## Hf3N in P6322
DFT (PBEsol) results
formation energy: -1.03 eV/atom

## 4H-Au in P6₃/mmc, No. 194, starting from the P63/mmc structure
DFT (PBEsol) results
remark: doubtful
mean Fermi velocity: 12.99 10⁵ m/s
energy relative to the fcc structure: 1.03 meV/atom

## Zn₂HgCdS₄ in R3m, No. 160
HSE06 hybrid DFT results
formation energy: -0.71 eV/atom

## SnZrHf₂S₈ in C2/m, No. 12
r2SCAN+rVV10 results
remark: doubtful: the gap is so narrow that the bands may be inverted
hole mass (harmonic mean over directions): 0.805 m_e

## GaPtNiCa₂ in Imm2, No. 44
r2SCAN+rVV10 results
density of states within about 0.2 eV of the Fermi level: 0.464 states/eV per atom

## ScYGe₂O₇ in C2, No. 5
HSE06 hybrid DFT results
lowest optical phonon at the zone centre (negative if imaginary): 98.45 cm⁻¹

## RuCuSrGe₂ in I-4m2, No. 119
HSE06 hybrid DFT results
density of states within about 0.2 eV of the Fermi level: 0.501 states/eV per atom

## WMoGe₂Si₂ in C2/m, No. 12
HSE06 hybrid DFT results
density of states within about 0.2 eV of the Fermi level: 0.064 states/eV per atom

## YMgNO in Pmc2₁, No. 26
vdW-DF3-opt2 results
volume: 14.4 Å³/atom

## MoTiC in P31m, No. 157
PET-OMat-S (machine-learned potential) results
remark: without LO-TO splitting
highest zone-center phonon: 667 cm-1

## Ca2CuO3 in Immm, -2% biaxial strain in the (100) plane
CHGNet 0.3.0 (machine-learned potential) results
lowest optical phonon at the zone centre (negative if imaginary): 103.8 cm⁻¹

## Si in Ia-3, No. 206, 6 GPa
DFT (PBEsol) results
remark: without LO-TO splitting
highest zone-center phonon: 512 cm-1
measured: Si (Fd-3m) at ambient pressure: highest zone-centre phonon 520 cm⁻¹ (Raman scattering)

## Au₅Ir₂ in C2/m, No. 12
HISS results
volume: 16.5 Å³/atom

## ThNBr in P4/nmm
DD-PBE0 results
calculated band gap: 3.67 eV

## Y3AuNiCuAl3 in P-6
DFT (PBEsol) results
density of states within about 0.2 eV of the Fermi level: 0.734 states/eV per atom

## Mg₄Hg₂SeTe₅ in P3m1, No. 156
r2SCANh results
calculated smallest direct gap: 0.751 eV

## YK₂O₆Br in Fm-3m, No. 225, in the unit cell of K₂YO₆I
DD-r2SCANH+SOC results
calculated smallest direct gap: 3.341 eV

## Sc2AsTe in P63/mmc, -2% biaxial strain in the (0001) plane
PET-OMat-S (machine-learned potential) results
energy relative to the unstrained cell: 6.504 meV/atom
mean in-plane stress, positive in tension: -2.258 GPa

## ordered Hf₀.₇₅Ti₀.₂₅O₂ in I-42m, No. 121
r2SCAN meta-GGA results
lowest optical phonon at the zone centre (negative if imaginary): 63.79 cm⁻¹

## Ir3P3I5Cl in P31m
rVV10 results
formation energy: -0.47 eV/atom

## MnCo2Ga3 in P4/mmm, -2.4% biaxial strain in the (110) plane
r2SCAN+rVV10 results
volume: 11.8 Å³/atom

## V₂YLaO₈ in I-4m2, No. 119, 3 GPa
DFT (PBEsol) results
volume: 13.7 Å³/atom

## Sr2MgH6 in P-3m1
HSE06 hybrid DFT results
calculated smallest direct gap: 4.160 eV

## CdKCl₂Br in P4/mmm, No. 123
PET-MAD-S 1.6 (machine-learned potential) results
remark: without LO-TO splitting
highest zone-center phonon: 256 cm-1

## ordered MgSe₀.₂₅Te₀.₇₅ in I-42m, No. 121, biaxial ε∥ = -1.6%, (001) plane
r2SCAN meta-GGA results
remark: without LO-TO splitting
highest zone-center phonon: 303 cm-1

## Au₄SiP in R-3m, No. 166
TM results
calculated band gap: 0.00 eV

## Li3Zn in P-6m2
rMS-RPBEl results
remark: doubtful: the cell isn't fully relaxed
density of states within about 0.2 eV of the Fermi level: 0.367 states/eV per atom
mean Fermi velocity: 8.494 10⁵ m/s

## AlGaYLa in Amm2, No. 38
r2SCAN meta-GGA results
formation energy: -0.59 eV/atom

## BiMn₂S in R-3m, No. 166
DFT (PBEsol) results
volume: 17.4 Å³/atom

## Cu₂Ag₂Sr₃P₄ in P-3m1, No. 164
DFT (PBEsol) results
lowest optical phonon at the zone centre (negative if imaginary): 31.02 cm⁻¹

## AlAsSiSe in P3m1, No. 156
r2SCAN+D3(BJ) results
calculated smallest direct gap: 1.949 eV

## Ag2ZnIn2Se4S in Cm
DFT (PBEsol) results
formation energy: -0.43 eV/atom